HSE predicts that Be on Ga's site next to a vacancy of Ga in zinc-blende GaAs in F-43m (net spin 2 μB at charge -2 and 1 μB at charge -3) (remark: the pair isn't bound at some charges) has a (2-/3-) CTL above the VBM of 0.67 eV and a (2-/3-) CTL below the CBM of 0.68 eV.
r²SCAN predicts that Ge on Nb's site in NbAl3 in I4/mmm (remark: not checked against measurements) has a dissolution energy of Ge with elemental bulk Ge and Nb as reference states of 4.49 eV.
PBEsol on HSE06 geometries predicts that an indium–indium defect pair (In_Sn–In_Sn) in rutile tin(IV) oxide in #136 (charge 0, spin 1, about Cs symmetry, nucleus: O with 1 Sn at 2.13 Å and 2 In at 2.23 to 2.25 Å, with the most spin) (remark: not a gapped ground state in this method) has an isotropic ¹⁷O hyperfine constant A_iso of -10.1 MHz, an anisotropic ¹⁷O hyperfine coupling constant b (A∥ = a + 2b) of -41.1 MHz, an electric quadrupole interaction constant eQV_zz/h of O-17 of -6.12 MHz and a site spin magnetisation (Voronoi-cell integration) of 0.578 electrons.
HSE06 ΔSCF gives an O atom (bonded to 3 Hf at 2.02 to 2.25 Å; 2.3 Å from the defect's centre; 3.3 Å into the amorphous HfO2 from the SiO2/HfO2 interface nearest the channel's upper face) at an O vacancy (charge +2; 2.7 Å into the amorphous HfO2 from the SiO2/HfO2 interface nearest the channel's upper face) in a stack of HfO2/SiO2 on Si(001) (remark: atoms' shifts narrowly missed their lab check; one small model of the interface; a final state kept from drawing electrons into an empty level) a ΔEB(O 1s) relative to the same atom in the defect-free system of 0.83 eV.
DD-RSH-CAM gives nickel on the hafnium site in hafnon (hafnium(IV) silicate) a minimum Ni–O interatomic distance in charge state -2 of 2.10 Å, an off-center displacement of Ni (charge state -2) of 0.31 Å, a minimum Ni–O interatomic distance in charge state -3 of 2.18 Å and an off-center displacement of Ni (charge state -3) of 0.02 Å.
detailed balance with unit sticking on optB88-vdW//rev-vdW-DF2 predicts that AlH2(iPr-amd) adsorbed on Cu(111) (iPr-amd: N,N'-diisopropylacetamidinate) (remark: the same calculation in rev-vdW-DF2 missed its lab check on binding energies; some starts fell apart, so it may be short-lived) has a log₁₀ of the desorption rate coefficient in s⁻¹ at 200 °C of -0.8 and a log₁₀ of the desorption rate coefficient in s⁻¹ at 300 °C of 2.3.
rev-vdW-DF2 predicts that substitutional Rh at the Co site 4.3 Å below the Co/Si-terminated CoSi(100) surface (remark: this method missed its lab check on pure metals; the clean slab may be magnetic) has a ΔE for host + Rh(s) → host with Rh replacing one Co + Co(s, ferromagnetic) of -0.04 eV.
harmonic transition-state theory on rev-vdW-DF2 gives Cl loss from SiCl3OH* to give SiCl2OH* and Cl* on the Si-terminated (110) facet of Mo3Si already carrying 11.8 O adatoms per nm² (1.35 nm² surface supercell) (remark: this method missed its lab check on clean surfaces' barriers; the surface itself rearranges; it may split as it lands; the layer has a lower arrangement that the search missed) a log10 of the forward rate constant in s⁻¹ at 200 °C of -0.2, a log10 of the forward rate constant in s⁻¹ at 300 °C of 2.1 and a log10 of the forward rate constant in s⁻¹ at 400 °C of 3.8.
ωB97M-V//r²SCAN+rVV10 gives the SiBr4/monoclinic HfO2(-111) adsorption system, bare surface (molecular adsorbate, areal density 0.76 nm⁻²) (remark: not checked against measurements; at best metastable, as a reacted form is lower in r2SCAN+rVV10; a bond of the surface opens) an adsorbate binding energy Eb (more negative = stronger binding) of -1.34 eV.
r²SCAN+rVV10 gives the etch step SF4(g) → F (on 3 Mo) + SF3 (near the surface, with no covalent bond to it) (SF4 breaking its S-F bond) on monolayer MoS2, with one top S in 16 missing (1.40 nm² cell) (remark: the path was followed in a higher electronic state; charges from the smooth valence density) a total Bader charge Q of the gas-derived atoms in the adsorbed-product structure of -0.97 e.
r²SCAN on HSE06 geometries predicts that a carbon–zirconium defect pair (C_Si–Zr_Si) in alpha-quartz silicon(IV) oxide in #154 (charge -1, spin 1/2, about C1 symmetry, nucleus: O with 2 Si at 1.60 Å, 2.72 Å from the atom with the most spin) (remark: a lower, rearranged state exists) has an electric quadrupole interaction constant eQV_zz/h of O-17 of -5.07 MHz and a site spin magnetisation (Voronoi-cell integration) of 0.023 electrons.
r²SCAN with half a core hole gives an O atom (neighbours Zn at 1.93 Å (which has 4 O), In at 2.12 Å (6 O), In at 2.15 Å (6 O), Zn at 2.16 Å (5 O)) in amorphous InZnO_x (In/Zn = 5/1) (defect-free, melt-quenched sample 7, broadened by 1 eV, energy scale aligned to the experimental peak of ZnO) (remark: such values missed their lab check; a learned potential made the glass) an E_onset (O K-edge, σ = 0.25 Mb) of 531.65 eV, a normalized first moment of the O K-edge XAS spectrum over 528–548 eV of 538.71 eV, a 1st peak energy in O K-XANES (of 3 peaks) of 533.4 eV, a hν at the 2nd of 3 O K-edge absorption maxima of 534.7 eV and an energy of the 3rd of 3 absorption maxima at the oxygen K edge of 539.4 eV.
ωB97M-V/C-PCM//B3LYP-D4 gives the aqueous cleavage of the Si-O bond of Si(CH3)2(OH)-OSiH3 (a cluster model of a low-k organosilicate) by HO2⁻ (keeping its O-O bond) (3 further explicit waters, etchant at 1 mol/L, associative path) (remark: this method missed its lab check) a relative Gibbs energy of the pre-reactive complex (25 °C, separated reactants as zero) of -5.7 kJ/mol, a G(TS1) − G(separated reactants) for Si–O formation at 25 °C of 37.1 kJ/mol, a ΔG of the adduct intermediate with respect to the separate reactants at 25 °C of 28.1 kJ/mol, a ΔG‡(TS2) with respect to the separated reactants for Si–O bond scission at 25 °C of 49.8 kJ/mol and a relative Gibbs energy of the post-reaction complex (25 °C, separated reactants as zero) of 4.1 kJ/mol.
rev-vdW-DF2 predicts that ML SnS2 atop polar ML CuGaP2Se6 (√3 × √3 R30° on 1 × 1, polar layer strained to fit, switching from the away-from-SnS2 to the toward-SnS2 dipole state) (remark: not checked against measurements) has a change in electrostatic potential discontinuity (vacuum above the slab minus vacuum below it) of 0.521 V, a ΔVBO (SnS2 VBM − polar-layer VBM) of -0.222 eV, a change in the SnS2 conduction band edge measured from the polar layer's conduction band edge of -0.204 eV and a change in the site-averaged electrostatic potential difference (SnS2 minus polar layer) of 0.224 V.
HISS gives a vacancy–oxygen defect pair (Va_Ge–O_i) in α-germanium (spin magnetic moments of 0 and 1 μB in charge states 0 and -1, respectively) (remark: such values missed their lab check) a lattice relaxation energy in charge state 0, starting from the relaxed structure of charge state -1 of 0.12 eV, a Huang–Rhys factor in charge state 0, starting from the geometry of charge state -1 of 10, a 1D effective phonon energy ħΩ, charge 0, 0/-1 CCD of 12 meV, a lattice relaxation energy in charge state -1, starting from the relaxed structure of charge state 0 of 0.12 eV, a Huang–Rhys factor in charge state -1, starting from the geometry of charge state 0 of 11 and a 1D effective phonon energy ħΩ, charge -1, 0/-1 CCD of 12 meV.
HSE gives interstitial O in amorphous InGaZnO4 (cooled at 3 K/ps) (at a site where it rests at charge 0 as a peroxide ion, with O bonded to In at 2.19 Å, In at 2.22 Å, Zn at 2.26 Å, and O bonded to Ga at 2.10 Å, Zn at 2.11 Å) (remark: a learned potential made the glass; not checked against measurements, and a related check on crystals missed; a single hole may be bound too weakly; one site in one model) a (0/1-) CTL below the CBM of 1.02 eV and a (0/1-) CTL above the VBM of 1.71 eV.
r²SCAN gives an O atom (bonded to 1 Ga and 3 Zn at 1.89 to 2.06 Å) in amorphous Ga-Zn oxide (Ga:Zn = 1:5) (defect-free, quenched sample 7) (remark: such values missed their lab check; a learned potential made the glass; the sign means little, as η is near 1) a ¹⁷O NMR quadrupolar coupling parameter C_Q of 2.42 MHz and a ηQ of 0.98.
GGA-PBEsol gives random substitution of tantalum by iridium in Ta (elemental tantalum) in #229 (12.0 defects per 100 lattice sites) a typical Ir–Ir NN distance of 3.08 Å, a typical distance d(Ir–Ta) to the closest Ta atom of 2.73 Å and a typical Ta–Ta NN distance of 2.79 Å.
HSE06 on r²SCAN geometries predicts that a Ga atom (bonded to 4 O; 3.55 Å from the defect) at interstitial H (charge +1; as a hydroxyl; nearest metals In at 2.4 Å, Zn at 2.5 Å, In at 2.6 Å, In at 2.7 Å and In at 3.0 Å) in amorphous multicomponent oxide with In, Ga and Zn cations in a mole ratio of 5:1:6 (remark: such values missed their lab check; a learned potential made the glass; the sign means little, as η is near 1) has a C_Q (e²qQ/h) of ⁷¹Ga of 15.8 MHz.
DD-PBE0 on HSE06 geometries predicts that a carbon–titanium defect pair (C_O–Ti_Hf) in ordered Hf0.5Zr0.5O2 in #7 (polar orthorhombic phase, alternating Hf/Zr (001) layers, charge state +1, S = 1/2, O site coordinated by 2 Hf and 1 Zr (average distance 2.11 Å), approximately C1 symmetry) (remark: this charge is never the stable one) has a total net spin on carbon atoms of 0.60 electrons, a total net spin on hafnium atoms of 0.06 electrons, a total net spin on oxygen atoms of 0.28 electrons, a total net spin on titanium atoms of -0.04 electrons and a total net spin on zirconium atoms of 0.10 electrons.
r²SCAN predicts that a Zn atom (bonded to 4 O; 3.05 Å from the defect) at interstitial H (charge +1; as a hydroxyl; nearest metals Zn at 2.4 Å, Zn at 2.4 Å, Zn at 2.5 Å, Zn at 2.8 Å and Zn at 2.8 Å) in amorphous InZnO_x (In/Zn = 1/5) (remark: not checked against measurements; a learned potential made the glass; without the cell's charged background, about 0.2 eV higher per unit of positive charge; with the core hole its sign may differ) has an initial-state Zn 1s core-level binding energy shift relative to the Zn average in the defect-free film of 0.19 eV and an initial-state Zn 1s core-level shift (CLS) from the same atom's binding energy in the pristine structure of 0.06 eV.
HSE06 ΔSCF on r²SCAN+rVV10 geometries predicts that a surface Zr atom (bonded to 6 O, and to Cl of the adsorbate; 1.1 Å below the adsorbate-free surface's top heavy atom; one of 2 alike) beside intact adsorbed SiHCl3 on clean monoclinic ZrO2(-111) surface (adsorbate coverage of 0.75 per nm²) (remark: its lab check passed, but had no case like this; at best metastable, as a reacted form is lower; less sure for a transition metal in a compound) has a Zr 3d5/2 BE shift from the substrate signal of 0.12 eV.
DD-PBE0 on HSE06 geometries gives Cd on Si's site in zinc-blende SiGe in F-43m (an ordered alloy, charge -1, spin 1/2, about Cs symmetry, nucleus: Cd with 4 Ge at 2.51 to 2.63 Å, part of the defect, 2.63 Å from the atom with the most spin) (remark: sensitive to the k-mesh; the isotropic part lacks core polarization) a Fermi contact coupling constant of ¹¹¹Cd of 68.3 MHz and an axial part (A∥ − a_iso)/2 of the cadmium-111 hyperfine interaction of -50.9 MHz.
transition-state theory on PBEsol with r²SCAN+rVV10's prefactor gives a single In adatom at a B step (with a triangular microfacet) of Ag(111) (remark: the same calculation in r2SCAN+rVV10 missed its lab check on barriers; the prefactor is assumed, and may be tenfold off) a step-edge exchange rate per path for adatom descent at 25 °C of 1.4e+10 s⁻¹ and a step-edge exchange rate per path for adatom descent at 100 °C of 3.2e+10 s⁻¹.
HSE predicts that Na-substituted polar orthorhombic ZrO2 with Na on 6.25% of cation sites and 4.69% of the O sites vacant to compensate it (σ = 0, single SQS configuration, Zr30Na2O61) (remark: not checked against measurements) has an a-axis length of 5.245 Å, a lattice constant b of 5.068 Å and a unit-cell parameter c of 5.132 Å.
HSEsol predicts that a zinc–zirconium defect pair (Zn_Al–Zr_Al) in corundum (aluminum(III) oxide) (most favourable atomic arrangement for each defect charge) (remark: the supercell may bias an open shell's anisotropy; not checked against measurements) has a minimum principal component of the elastic dipole tensor, charge state -1, Fermi level at the valence band maximum (positive for expansion) of 20.1 eV, an intermediate principal value of the elastic dipole tensor (positive = expansive) for charge state -1, Fermi level at the VBM of 31.3 eV and a largest principal value of the elastic dipole tensor in charge state -1 with the Fermi level at the VBM (positive for lattice expansion) of 35.1 eV.
PW6B95-D3(BJ)//ωB97X-D3(BJ) gives the Si(OCH2)(OCH3)3 + HBr abstraction channel of the gas-phase Br + Si(OCH3)4 reaction an enthalpy of reaction at 298 K of 38.7 kJ/mol.
TASK on r²SCAN geometries predicts that α-Ga2O3:Sb (R-3c) with 1.56% of Ga replaced by Sb (6.5 × 10^20 cm^-3) (without spin-orbit coupling, periodic arrangement of neutral dopant atoms, undoped bulk r2SCAN cell dimensions) (remark: not checked against measurements) has a calculated average in-gap impurity band energy relative to the VBM of 2.82 eV, a calculated onset of the in-gap impurity band (VBM set to zero) of 2.77 eV, a calculated top of the impurity band in the band gap, measured from the valence band maximum of 2.83 eV, a filling factor of the impurity band within the energy gap of 100 %, a fraction of the in-gap impurity band localized on Sb of 35 % and a weight of the in-gap impurity band on the neighbors of Sb of 54 %.
ωB97X-D3(BJ) predicts that the gas-phase oxidative addition IrCp + NH3 → IrH(NH2)Cp has a reaction entropy ΔSr (298 K, 1 bar) of -178.4 J/(mol K) and a ΔZPE_rxn of 8.8 kJ/mol.
r²SCAN+rVV10 on rescaled r²SCAN geometries gives Cl trapped at a vacancy of Ru in RuTi in Pm-3m (Cl next to 4 Ti and 1 Ru, including the vacancy's formation, Cl taken from Cl2 gas, removed Ru referred to the pure element) (remark: not checked against measurements) a solution energy E_sol excluding zero-point energy of 3.23 eV and a ΔE_sol (with r2SCAN ZPE correction) of 3.26 eV.
r²SCAN predicts that Y-doped antipolar Pbca HfO2 (Y on 12.5% of cation sites, compensating vacancies on 3.12% of O sites) with the dopants filling adjacent cation planes normal to the polar-phase b axis one after another (relaxed lattice, Hf28Y4O62 simulation cell) has a shortest lattice parameter of the pseudocubic cell of 5.075 Å, an intermediate edge length of the pseudocubic cell of 5.119 Å and a max(apc, bpc, cpc) of 5.234 Å.
ωB97M-V/SMD//B3LYP-D4 with no outer waters predicts that the aqueous conversion of [Mn(SO4)2(H2O)4]²⁻ (octahedral, sextet, ligand bound by 2 sulfuryl O) to [Mn(SO4)2(H2O)3]²⁻ (octahedral, sextet, ligand bound by 3 sulfuryl O) (balanced by liquid water; ligand, in any protonation state: sulfate) (remark: not checked against measurements) has a standard free energy change ΔG° at 25 °C of 4.6 kJ/mol.